First-principles data

r²SCAN with spin–orbit coupling gives holes in SrAl<sub>2</sub>(P<sub>2</sub>O<sub>7</sub>)<sub>2</sub> (P-1, #2) (remark: The holes are so heavy that they may hop rather than move in bands, which the calculation assumes) a highest power factor normalised by the relaxation time at 300 K of 8.0 ×10¹⁰ W/(m K² s), a highest power factor normalised by the relaxation time at 600 K of 13 ×10¹⁰ W/(m K² s) and a highest power factor normalised by the relaxation time at 900 K of 13 ×10¹⁰ W/(m K² s).

HSE06 with spin–orbit coupling gives conduction electrons in CaZnSi (P6<sub>3</sub>/mmc, #194) a thermopower at 300 K for a doping level of 1e+18 cm⁻³ of -23 uV/K, a thermopower at 300 K for a doping level of 1e+19 cm⁻³ of -25 uV/K, a thermopower at 300 K for a doping level of 1e+20 cm⁻³ of -39 uV/K and a thermopower at 300 K for a doping level of 1e+21 cm⁻³ of -57 uV/K.

r²SCAN with spin–orbit coupling predicts that conduction electrons in SnNb<sub>3</sub>S<sub>6</sub> (P6<sub>3</sub>/mcm, #193) (remark: The undoped crystal's own electrons and holes change the coefficient by 10 μV/K or more up to 10²¹ per cm³ at 300 K, up to 10²¹ at 600 K and up to 10²¹ at 900 K, and the second set's often at heavier doping and lower temperature too. Those values, of which some even have their sign reversed, hang on the overlap, and on giving electrons and holes the same relaxation time. r2SCAN can close a real gap. HSE06 gives these bands no gap) has a thermopower at 300 K for a doping level of 1e+18 cm⁻³ of 14 uV/K, a thermopower at 300 K for a doping level of 1e+19 cm⁻³ of 14 uV/K, a thermopower at 300 K for a doping level of 1e+20 cm⁻³ of 14 uV/K and a thermopower at 300 K for a doping level of 1e+21 cm⁻³ of 18 uV/K.

DFT (r2SCAN) gives YCuSb2 (P4/nmm) a (1/ρ)(dρ/dT) at 300 K of 0.35 % per K, a 77 K resistivity of 3.9 micro-ohm cm, a 300 K resistivity of a 8 nm line along the most conductive of the three axes of 35 micro-ohm cm, a current-weighted MFP at 300 K of 9.6 nm, a Drude relaxation time at 300 K of 9.1 fs and a Wiedemann–Franz electronic thermal conductivity at 300 K of 36 W/m-K.